Calculated properties

Calculations on Rh2Sn on ZnO (000-1) with r2SCAN yield a γ_int of 1.30 J m-2.

With r2SCAN, we obtain for W5Si3 on diamond (100) a γ_int of 4.25 J m-2.